First-principles data

Cs2CeCl6 in P-3m1, (0001) surface, 18.0 Å film | DFT (PBEsol) | electron affinity (EA): 5.18 eV
ZrIrPdAl in F4̄3m, no. 216, substitutional tantalum impurity at the zirconium site (Ta_Zr), 1 of 8 replaced | mBEEF | electronic DOS in a window of about ±0.4 eV centered on the Fermi energy: 0.548 states/eV per atom
PtSi2 in Fm-3m | TM | electronic DOS in a window of about ±0.4 eV centered on the Fermi energy: 0.324 states/eV per atom
RuAgBi₂O₆ in R3, no. 146 | DFT (r2SCAN) | unit-cell edge length a: 5.843 Å | c lattice constant: 14.18 Å
PtPd3Cu3 in R-3 | r²SCAN+SOC | electronic DOS in a window of about ±0.4 eV centered on the Fermi energy: 0.846 states/eV per atom
SrY2O4 in Fd-3m, Ca substituting for Y, 1 in 8 | SevenNet-l3i5 (machine-learned potential) | substitution energy E_sub: 3.44 eV
VAu₃ in P6₃/mmc, no. 194, (0001) face, film 6.9 angstroms in thickness | MS-PBEl (remark: not the ground state; doubtful: it includes the strain energy of another functional's geometry) | E_surf: 0.92 J/m²
SrEuAu₂Zn₄Ge₂ in Amm2, no. 38 | rev-vdW-DF2+U | magnetic moment per atom: 0.71 μ_B/atom
TiSn₂S₂Se₄ in P3̄m1, no. 164 | TASK | calculated width of the largest electronic gap close to E_F: 0.469 eV | calculated energy gap between occupied and unoccupied states: 0.469 eV
CuF₃ in P6₃22, no. 182, neutral oxygen at an interstitial site (Oᵢ), 24-atom supercell | DFT (r2SCAN) (remark: doubtful: the cells may be in different spin or electronic states, so their differences needn't come from the stated change) | net μ_spin per cell: 0.000 μB
Au₂Sb in P6₃/mmc, no. 194, (0001) face, film 12.8 angstroms in thickness | TM | electron work function: 4.61 eV
MgZr₃Ti₂ in P4/mmm, no. 123 | hybrid DFT (HSE06) | electronic DOS in a window of about ±0.2 eV centered on the Fermi energy: 0.740 states/eV per atom
La₆SbBi₅ in C2/m, no. 12 | PET-OMat-S (machine-learned potential) | polycrystalline shear modulus in the Voigt-Reuss-Hill approximation: 23.10 GPa | E_Hill: 59.46 GPa | Poisson's ratio (Voigt–Reuss–Hill average): 0.287 | v_L (polycrystal): 3.200 km s⁻¹ | polycrystalline shear wave velocity: 1.749 km s⁻¹ | θ_D from the mean sound velocity: 174.8 K
Al₂C in P6₃/mmc, no. 194, (112̄0) face, film 9.3 angstroms in thickness | hybrid DFT (HSE06) | electron affinity (EA): 3.88 eV
Ti₂MoAl₃ in Cmmm, no. 65, (100) face, film 6.1 angstroms in thickness | DFT (PBEsol) | E_surf: 1.90 J/m²
NbW₂Mo in Fm3̄m, no. 225 | DFT (r2SCAN) | unit-cell edge length a: 6.383 Å | volumetric mass density: 14.21 g/cc | nearest-neighbor distance averaged over all atoms: 2.764 Å | shortest interatomic distance: 2.764 Å